Simulation summary

compound, symmetry, case, method, remark, result
B2N3Sc, P6_3/m, lattice fixed to that of AlB2N3, rVV10, -, hole conductivity effective mass (directional harmonic mean) 1.911 m₀
MoSe6W2, P-6m2, (0001) in-plane biaxial strain of -0.75%, rev-vdW-DF2, -, hole conductivity effective mass (directional harmonic mean) 1.068 m₀; total energy per atom referenced to zero strain 1.712 meV per atom; ⟨σ_∥⟩ (tension positive) -1.652 GPa
Na3AlF6, I4/mmm, -, DFT-HSE06, doubtful, hole conductivity effective mass (directional harmonic mean) 5.625 m₀
Ca3Ga3Si2TaO14, P321, -, DFT-HSE06, doubtful, hole conductivity effective mass (directional harmonic mean) 3.359 m₀
BiLuO6Sr2, C2/m, (010) in-plane biaxial strain of -0.8%, DFT-r2SCAN, doubtful, hole conductivity effective mass (directional harmonic mean) 1.427 m₀
PZO, Amm2, "ε = +1.5% along [001], all other strain components zero", DFT-r2SCAN, -, hole conductivity effective mass (directional harmonic mean) 0.630 m₀; total energy per atom referenced to zero strain 1.807 meV per atom; uniaxial stress σ (positive in tension) 2.568 GPa
delafossite AgInO2, R-3m, -1% biaxial strain in the (11-20) plane, DFT-r2SCAN, doubtful, hole conductivity effective mass (directional harmonic mean) 0.977 m₀
CsHS, P21/m, -, SCAN, doubtful, hole conductivity effective mass (directional harmonic mean) 1.332 m₀
C8H8Br4, P2_1/c, at 2 GPa, r²SCAN+D3(BJ), -, hole conductivity effective mass (directional harmonic mean) 1.299 m₀
CH3F, P2_1/c, -, r²SCAN+D3(BJ), doubtful, hole conductivity effective mass (directional harmonic mean) 3.528 m₀
CaSe3Sr2, Cmcm, -, DFT-PBEsol, -, hole conductivity effective mass (directional harmonic mean) 0.334 m₀
HfLaO6P, P312, -, DFT-r2SCAN, -, hole conductivity effective mass (directional harmonic mean) 1.198 m₀; Voigt–Reuss–Hill shear modulus 66.18 GPa; E_VRH 175.3 GPa; single-crystal elastic constant C11 317.4 GPa; single-crystal elastic constant C12 162.1 GPa
C16H10CdN4O2, P-1, -, rVV10, -, hole conductivity effective mass (directional harmonic mean) 2.476 m₀; Voigt–Reuss–Hill shear modulus 7.15 GPa; E_VRH 19.10 GPa; isotropic Poisson ratio (VRH) 0.335
C5H6N2O5, P-1, -, OFR2, -, hole conductivity effective mass (directional harmonic mean) 2.353 m₀
CaCdOS, P63mc, +0.5% uniaxial strain along [0001], DFT-r2SCAN, -, hole conductivity effective mass (directional harmonic mean) 0.567 m₀
HfPt2S8Ti, P2/m, -, rev-vdW-DF2, -, hole conductivity effective mass (directional harmonic mean) 0.555 m₀
Ag2CdS2, P2_1/c, -, DFT-r2SCAN, doubtful, hole conductivity effective mass (directional harmonic mean) 0.248 m₀
CdS6Se2Zn7, P3m1, -, AK13, -, hole conductivity effective mass (directional harmonic mean) 0.592 m₀
OSiY, R-3m, -, mBJ, -, hole conductivity effective mass (directional harmonic mean) 1.196 m₀; median of the optical transition energies 4.521 eV
Hf3O8Sn, P-4m2, -, SCAN, doubtful, hole conductivity effective mass (directional harmonic mean) 1.835 m₀
AsO4Ta, Cmc2_1, -, DFT-r2SCAN, doubtful, hole conductivity effective mass (directional harmonic mean) 2.478 m₀
SSe2Te3Zn6, Amm2, -, DFT-r2SCAN, -, hole conductivity effective mass (directional harmonic mean) 0.262 m₀; energy difference ΔE with respect to the Pmm2 ordered configuration 0.547 meV per atom
C14H16Cl2N2O6, P-1, -, r²SCAN+D4, doubtful, hole conductivity effective mass (directional harmonic mean) 5.598 m₀
SrGeF, R-3m, +6.75% shear strain between [1-100] and [11-20], DFT-r2SCAN, -, hole conductivity effective mass (directional harmonic mean) 0.803 m₀; total energy per atom referenced to zero strain 11.15 meV per atom; τ 2.523 GPa